First-principles data

cubic Cs₂NaIrF₆ (space group Fm3̄m, #225) | r2SCAN shifted to the HSE06 gap | onset of direct absorption at 10 per μm 8.51 eV | direct absorption at 589 nm 0.00 per μm | efficiency of an ideal solar cell 0.5 μm thick by direct absorption 0.0 %
Cs2LiGdCl6 (space group Fm-3m) | r2SCAN+rVV10 shifted to the HSE06 gap | onset of direct absorption at 10 per μm 7.34 eV | direct absorption at 589 nm 0.00 per μm | efficiency of an ideal solar cell 0.5 μm thick by direct absorption 0.0 %
cubic GdVF₆ (space group Fm3̄m, #225) | r2SCAN+U shifted to the HSE06 gap | onset of direct absorption at 10 per μm 7.63 eV | direct absorption at 589 nm 0.00 per μm | efficiency of an ideal solar cell 0.5 μm thick by direct absorption 0.2 %
Fr2TlInF6 (space group Fm-3m) | r2SCAN shifted to the HSE06 gap | onset of direct absorption at 10 per μm 5.93 eV | direct absorption at 589 nm 0.00 per μm | efficiency of an ideal solar cell 0.5 μm thick by direct absorption 0.0 %
SiO2 (space group P213) | r2SCAN shifted to the HSE06 gap | onset of direct absorption at 10 per μm 9.54 eV | direct absorption at 589 nm 0.00 per μm | efficiency of an ideal solar cell 0.5 μm thick by direct absorption 0.0 %
eulytite-type Bi₄Ge₃O₁₂ | r2SCAN shifted to the HSE06 gap+SOC | onset of direct absorption at 10 per μm 4.70 eV | direct absorption at 589 nm 0.00 per μm | efficiency of an ideal solar cell 0.5 μm thick by direct absorption 0.0 %
cubic Cs₂TlFeF₆ (space group Fm3̄m, #225) | r2SCAN+U shifted to the HSE06 gap | onset of direct absorption at 10 per μm 4.94 eV | direct absorption at 589 nm 0.00 per μm | efficiency of an ideal solar cell 0.5 μm thick by direct absorption 0.0 %
cubic K₃SbO₃ (space group P2₁3, #198) | r2SCAN shifted to the HSE06 gap | onset of direct absorption at 10 per μm 4.44 eV | direct absorption at 589 nm 0.00 per μm | efficiency of an ideal solar cell 0.5 μm thick by direct absorption 0.0 %